Simulation summary

DFT-r2SCAN predicts that Rh(Al) in β-nickel monoaluminide (remark: not checked against measurements) has a triply degenerate eigenvalue of the elastic dipole tensor (> 0 for dilatation of the crystal) of 1.4 eV.

DFT-HSE06 predicts that Si on In's site in zinc-blende InP in F-43m (in its lowest form at each charge) has an elastic dipole P at charge +1, Fermi level at the valence band maximum, with P_ij = P δ_ij (positive for expansion of the host) of -6.8 eV.

DFT-HSE06 gives V(B) in boron nitride in #216 (ground-state configuration in each charge state) (remark: not checked against measurements) a triply degenerate eigenvalue of the elastic dipole tensor (q = 0, > 0 for dilatation of the crystal) of 3.4 eV.

RPBE gives Ni(Al) in aluminum (remark: the same calculation in PBEsol missed its lab check) a triply degenerate eigenvalue of the elastic dipole tensor (> 0 for dilatation of the crystal) of -5.0 eV.

DD-r2SCAN predicts that Cu(i) in zinc-blende SiGe in #216 (ordered phase of the alloy, minimum-energy defect configuration at each q) (remark: not checked against measurements) has a triply degenerate eigenvalue of the elastic dipole tensor (q = 0, > 0 for dilatation of the crystal) of 3.7 eV.

DFT-HSE06 predicts that Bi(Si) in silicon (ground-state configuration in each charge state) has an elastic dipole P at charge +1, Fermi level at the valence band maximum, with P_ij = P δ_ij (positive for expansion of the host) of 9.4 eV.

DFT-r2SCAN predicts that N(O) in magnesium oxide (ground-state configuration in each charge state) (remark: not checked against measurements) has an elastic dipole P at charge -1, Fermi level at the valence band maximum, with P_ij = P δ_ij (positive for expansion of the host) of 5.0 eV.

RPBE gives Ge(Ni) in CaF2-type nickel disilicide (remark: not checked against measurements) a triply degenerate eigenvalue of the elastic dipole tensor (> 0 for dilatation of the crystal) of 13.7 eV.

DD-r2SCAN predicts that Al(C) in cubic diamond (carbon) (ground-state configuration in each charge state) has an elastic dipole P at charge -1, Fermi level at the valence band maximum, with P_ij = P δ_ij (positive for expansion of the host) of 29.9 eV.

DFT-PBEsol predicts that Si(Mo) in molybdenum (remark: this method missed its lab check) has a triply degenerate eigenvalue of the elastic dipole tensor (> 0 for dilatation of the crystal) of -5.8 eV.

DFT-r2SCAN gives Mn(Zr) in rock-salt zirconium nitride (remark: not checked against measurements) a triply degenerate eigenvalue of the elastic dipole tensor (> 0 for dilatation of the crystal) of -3.1 eV.

DFT-PBEsol predicts that F(i) in nickel (in the lowest-energy configuration along its migration path) (remark: the same calculation in RPBE missed its lab check) has a triply degenerate eigenvalue of the elastic dipole tensor (> 0 for dilatation of the crystal) of 20.4 eV.

DFT-PBEsol predicts that Re(Cu) in copper (remark: this method missed its lab check) has a triply degenerate eigenvalue of the elastic dipole tensor (> 0 for dilatation of the crystal) of 4.6 eV.

RPBE predicts that Sn(Ag) in silver (remark: the same calculation in PBEsol missed its lab check) has a triply degenerate eigenvalue of the elastic dipole tensor (> 0 for dilatation of the crystal) of 2.6 eV.

DD-r2SCAN gives Mg on Ga's site in zinc-blende GaAs in F-43m (in its lowest form at each charge) an elastic dipole P at charge -1, Fermi level at the valence band maximum, with P_ij = P δ_ij (positive for expansion of the host) of 3.3 eV.

DD-r2SCAN gives Se(C) in 3C-silicon carbide in #216 (ground-state configuration in each charge state) (remark: not checked against measurements) an elastic dipole P at charge +2, Fermi level at the valence band maximum, with P_ij = P δ_ij (positive for expansion of the host) of 19.5 eV.

DD-r2SCAN gives interstitial F in diamond-cubic Ge in Fd-3m (in its lowest form at each charge) an elastic dipole P at charge -1, Fermi level at the valence band maximum, with P_ij = P δ_ij (positive for expansion of the host) of 2.9 eV.

DFT-PBEsol predicts that Zn(Nb) in niobium (remark: this method missed its lab check) has a triply degenerate eigenvalue of the elastic dipole tensor (> 0 for dilatation of the crystal) of -4.1 eV.

DFT-r2SCAN predicts that Cr(Ta) in B1 tantalum carbide (remark: not checked against measurements) has a triply degenerate eigenvalue of the elastic dipole tensor (> 0 for dilatation of the crystal) of -5.4 eV.

DFT-PBEsol gives Ge(Co) in fluorite-type cobalt disilicide (remark: not checked against measurements) a triply degenerate eigenvalue of the elastic dipole tensor (> 0 for dilatation of the crystal) of 13.0 eV.

DFT-PBEsol gives In(Ti) in titanium nitride (remark: not checked against measurements) a triply degenerate eigenvalue of the elastic dipole tensor (> 0 for dilatation of the crystal) of 12.9 eV.

DFT-r2SCAN predicts that Ti(Ir) in iridium (remark: the same calculation in PBEsol missed its lab check) has a triply degenerate eigenvalue of the elastic dipole tensor (> 0 for dilatation of the crystal) of 1.0 eV.

DFT-r2SCAN predicts that Mg(Rh) in rhodium (remark: the same calculation in PBEsol missed its lab check) has a triply degenerate eigenvalue of the elastic dipole tensor (> 0 for dilatation of the crystal) of 2.9 eV.

DFT-r2SCAN gives C on As's site in zinc-blende AlAs in F-43m (in its lowest form at each charge) (remark: not checked against measurements) an elastic dipole P at charge -1, Fermi level at the valence band maximum, with P_ij = P δ_ij (positive for expansion of the host) of -13.6 eV.

DFT-r2SCAN predicts that Co(Ti) in cubic titanium carbide (remark: not checked against measurements) has a triply degenerate eigenvalue of the elastic dipole tensor (> 0 for dilatation of the crystal) of -6.2 eV.

DFT-r2SCAN predicts that Ga(Ru) in B2 ruthenium aluminide in #221 (remark: not checked against measurements) has a triply degenerate eigenvalue of the elastic dipole tensor (> 0 for dilatation of the crystal) of 3.8 eV.